Calculated properties

Compound	Symmetry	Method	Remark	Result
Ba2RuRhSi2	P-4m2, #115	r2SCAN	doubtful: it relaxed to a cell whose proportions differ from the given one's by over 8%	elastic constant C33 18.28 GPa; elastic constant C44 5.13 GPa; Poisson's ratio (Hill average) 0.233; longitudinal speed of sound in a polycrystal 3.206 km/s; transverse speed of sound in a polycrystal 1.891 km/s; elastic Debye temperature 203.2 K
Sc3N2	P-3m1	HSE06	-	elastic constant C33 249.4 GPa; elastic constant C44 52.08 GPa; Poisson's ratio (Hill average) 0.236; longitudinal speed of sound in a polycrystal 8.013 km/s; transverse speed of sound in a polycrystal 4.710 km/s; elastic Debye temperature 644.1 K
BaSrAu2	P4/mmm	PBEsol	-	elastic constant C33 65.54 GPa; elastic constant C44 18.07 GPa; Drude plasma energy (mean over directions) 4.897 eV; Drude plasma energy (in the basal plane) 4.857 eV; Drude plasma energy (along c) 4.976 eV; resistivity times mean free path, ρλ (mean over directions) 13.42 10⁻¹⁶ Ω m²
RuCo2Ga3	P4/mmm, #123	r2SCAN	-	elastic constant C33 325.8 GPa; elastic constant C44 117.1 GPa; Poisson's ratio (Hill average) 0.289; longitudinal speed of sound in a polycrystal 5.942 km/s; transverse speed of sound in a polycrystal 3.235 km/s; elastic Debye temperature 466.5 K
ordered Rb0.5K0.5AgSe	P4mm, #99	PBEsol	-	elastic constant C33 36.75 GPa; elastic constant C44 10.80 GPa; Poisson's ratio (Hill average) 0.291; longitudinal speed of sound in a polycrystal 2.924 km/s; transverse speed of sound in a polycrystal 1.588 km/s; elastic Debye temperature 177.5 K
PbGeSi4	P3m1, #156	PBEsol	-	elastic constant C33 131.2 GPa; elastic constant C44 32.42 GPa; Poisson's ratio (Hill average) 0.286; longitudinal speed of sound in a polycrystal 4.942 km/s; transverse speed of sound in a polycrystal 2.705 km/s; elastic Debye temperature 314.9 K
Mg4Rh3Ir	R-3m	PBEsol	-	elastic constant C33 253.0 GPa; elastic constant C44 55.74 GPa; Poisson's ratio (Hill average) 0.295; longitudinal speed of sound in a polycrystal 5.092 km/s; transverse speed of sound in a polycrystal 2.745 km/s; elastic Debye temperature 372.8 K
Y2ZnPd3	R-3m	PBEsol	-	elastic constant C33 219.0 GPa; elastic constant C44 31.69 GPa; Poisson's ratio (Hill average) 0.324; longitudinal speed of sound in a polycrystal 4.652 km/s; transverse speed of sound in a polycrystal 2.373 km/s; elastic Debye temperature 301.7 K
Nb3Co4Cu	I4/mmm, #139	PBEsol	-	elastic constant C33 313.6 GPa; elastic constant C44 113.6 GPa; Poisson's ratio (Hill average) 0.340; longitudinal speed of sound in a polycrystal 6.000 km/s; transverse speed of sound in a polycrystal 2.953 km/s; elastic Debye temperature 422.3 K
SbB3N4	P-4m2, #115	GFN1-xTB (tight binding)	-	elastic constant C33 407.0 GPa; elastic constant C44 32.81 GPa; Poisson's ratio (Hill average) 0.351
ZrPtS3Te	P3m1	rVV10	-	elastic constant C33 39.63 GPa; elastic constant C44 10.27 GPa; Poisson's ratio (Hill average) 0.280
MgSc2HfO6	R3, #146	PBEsol	-	elastic constant C33 245.8 GPa; elastic constant C44 80.15 GPa; Poisson's ratio (Hill average) 0.297; longitudinal speed of sound in a polycrystal 7.032 km/s; transverse speed of sound in a polycrystal 3.781 km/s; elastic Debye temperature 557.2 K